Crystal  Symmetry  Method  Remark  top zone-centre optical mode [cm⁻¹]
Mg₃Be₂SSe₄  I-4m2  PET-MAD-S 1.6 (machine-learned potential)  without LO-TO splitting  528